r2SCAN predicts that Mn diffusion along the Σ11 (113)[1-10] symmetric tilt grain boundary in fcc Ir (remark: this method missed its lab check) has an activation energy for migration of the Mn–vacancy pair on Ir sites along [11̄0] of 1.40 eV and an activation energy for migration of the Mn–vacancy pair on Ir sites along [332̄] of 2.48 eV.